At the Stillinger-Weber (force field) level, the ordered Cd$_{0.4}$Hg$_{0.4}$Zn$_{0.2}$Te (100) surface [I$\bar{4}$m2, tetragonal] (9.1 Å thick film) shows a specific surface energy of 0.54 J/m².
At the DFT (PBEsol) level, the (001) surface of Mg2Y6C [C2/m] (5.7 Å film) shows a specific surface energy of 0.99 J/m².
According to DFT (PBEsol), the Sr$_{3}$P$_{2}$ (10$\bar{1}$0) surface [P$\bar{3}$m1, trigonal] (4.4 Å thick film) has a specific surface energy of 1.07 J/m².
At the DFT-LDA level, the In$_{5}$N$_{3}$P$_{2}$ (11$\bar{2}$0) surface [R3m, rhombohedral] (7.5 Å thick film) (remark: doubtful: it includes the strain energy of another functional's geometry) shows a specific surface energy of 0.79 J/m².
According to DFT (PBEsol), the (110) surface of WPt3Cu2 [P4/mmm] (7.8 Å film) has a specific surface energy of 2.49 J/m².
According to HSE12, the ZnBaO$_{2}$ (010) surface [Pna2$_{1}$, orthorhombic] (11.0 Å thick film) (remark: doubtful: it includes the strain energy of another functional's geometry) has a specific surface energy of 0.49 J/m².
At the DFT (PBEsol) level, the (100) surface of BaFe2Se4 [I4/m] (7.7 Å film) (remark: doubtful) shows a specific surface energy of 0.25 J/m².
At the HSE03 level, the Pd$_{2}$Ca$_{4}$N (100) surface [I4/mmm, tetragonal] (7.0 Å thick film) (remark: doubtful: it includes the strain energy of another functional's geometry) shows a specific surface energy of 0.63 J/m².
At the DFT (PBEsol) level, the VTi$_{2}$Zr$_{2}$N$_{5}$ (110) surface [I4mm, tetragonal] (8.7 Å thick film) shows a specific surface energy of 1.31 J/m².
At the r2SCAN meta-GGA level, the Cu$_{7}$Pd$_{2}$ (0001) surface [P$\bar{3}$1m, trigonal] (12.5 Å thick film) shows a specific surface energy of 1.68 J/m².
At the SevenNet-l3i5 (machine-learned potential) level, the (11-20) surface of Co2Ag2Cu [R3m] (4.0 Å film) shows a specific surface energy of 1.33 J/m².
At the SevenNet-0 (machine-learned potential) level, the VO$_{2}$ (100) surface [I4/m, tetragonal] (15.0 Å thick film) shows a specific surface energy of 0.47 J/m².